First-principles data

r²SCAN-L gives WAlO4 [C2/m] (+1% biaxial strain in the (100) plane) a theoretical direct band gap of 1.339 eV. PBEsol+DMFT predicts that BaMg2LaMn [P4/mmm, tetragonal] has a largest screened d-shell local moment in the paramagnetic phase of 2.201 μB and an instantaneous d-shell moment (maximum over sites) of 2.708 μB. PET-OMat-S (machine-learned potential) predicts that Sc2PSb [P63/mmc, hexagonal] has a K0 of 78 GPa. SevenNet-l3i5 (machine-learned potential) predicts that Li2TlNbO4 [I-42m, tetragonal] (remark: without LO-TO splitting) has a highest-frequency Γ mode without LO–TO splitting of 762 cm-1. PBEsol predicts that CO2 [C2221] (remark: doubtful) has a harmonic mean of the directional hole effective masses of 2.253 m₀. PBEsol gives BeSnPAs [I212121, orthorhombic] a harmonic mean of the directional hole effective masses of 0.179 m₀. HSE06+BSE gives bromoform (CHBr3) [P63, hexagonal] an exciton binding energy (lowest direct state) of 2.249 eV, a first bright exciton energy EX of 3.477 eV and an index of refraction at 589 nm (excitons included) of 1.901. GFN1-xTB (tight binding) predicts that MoW3Se7Te [P3m1, trigonal] has a shear modulus (VRH average) of 43.02 GPa, a VRH-averaged elastic modulus E of 103.3 GPa, a second-order elastic constant C11 of 176.5 GPa, a second-order elastic constant C12 of 15.62 GPa and a second-order elastic constant C13 of 15.02 GPa. PBEsol+D3(BJ) predicts that Cu3InSe6 [Cmmm] (remark: doubtful: it includes the strain energy of another functional's geometry) has a ΔEf of -0.02 eV atom⁻¹. HSE06 predicts that NbMnPd6 [P4/mmm, tetragonal] (under 10 GPa pressure) has a second-order elastic constant C13 of 179.6 GPa, a second-order elastic constant C33 of 316.1 GPa, a second-order elastic constant C44 of 128.2 GPa, a maximum atom-resolved spin moment of 4.496 μB, a Poisson's ratio νH in the Hill approximation of 0.304 and a longitudinal sound speed in the polycrystalline material of 5.665 km/s. Measurements on Na3P (Na3As type, P63/mmc) find a formation enthalpy of -32 kcal/mol. revTPSS predicts that Na3P [Pm-3m, cubic] has a ΔEf of -0.24 eV atom⁻¹. r²SCAN gives Ni2PbGa2 [P63/mmc, hexagonal] (in the unit cell of Pt2PbGa2) an average nearest-neighbor distance ⟨dNN⟩ of 2.583 Å and a mean distance between the nickel site and the 8 closest atoms of 2.735 Å.